Computed values

Q: What does r2SCAN give for Cu (copper) (No. 225) (relaxed shear on the (111) plane in the [11-2] direction at a fixed hydrostatic pressure of −2 GPa, stress and strain measured from equilibrium at that pressure)?
A: The τ_true at shear strain γ = 1.4% is 0.47 GPa, the τ_true at shear strain γ = 3.5% is 1.07 GPa, the τ_true at shear strain γ = 7% is 1.80 GPa, the τ_true at shear strain γ = 10.5% is 2.19 GPa, the τ_true at shear strain γ = 11.4% is 2.24 GPa and the τ_true at shear strain γ = 12.2% is 2.26 GPa.